Within r2SCAN, the recoil ejection of HfCl from the surface of HfO₂(-111) (monoclinic), bare then modified, O ⟶ 2 Cl at 0.8 nm⁻² (outward-normal kick to the whole HfCl group incl. shared ligands, 5 Hf-O, 1 Hf-Cl and 1 Cl-Hf bonds to the surface, Hf 1.77 Å below the highest atom, 1.31 nm² cell, 0 K) is found to have an average Bader charge on the bonded Cl neighbours prior to recoil of -0.70 e, an average Bader charge on the bonded Hf neighbours prior to recoil of 2.59 e and an average Bader charge on the bonded O neighbours prior to recoil of -1.30 e.